crystal  system  functional  remark  mean bond length of Cl bound to 1 cation (at the face with the higher vacuum level) [Å]  mean Bader charge of Cl bound to 1 cation (at the face with the higher vacuum level) [e]  average bond length of 2-fold coordinated Cl at the surface with the higher vacuum level [Å]  mean net atomic charge from Bader analysis for chlorine bonded to 2 cations at the surface with the higher vacuum energy level [e]  average bond length of 3-fold coordinated O at the surface with the higher vacuum level [Å]  mean net atomic charge from Bader analysis for oxygen bonded to 3 cations at the surface with the higher vacuum energy level [e]
unsupported 8-cation-layer Hf0.5Zr0.5O2 (011) slab cleaved from the monoclinic P21/c phase  alternating Hf and Zr planes, 1 O per surface per 38 Å² cell replaced by 2 Cl each  r2SCAN+rVV10  not checked against measurements  2.36  -0.63  2.69  -0.66  2.10  -1.30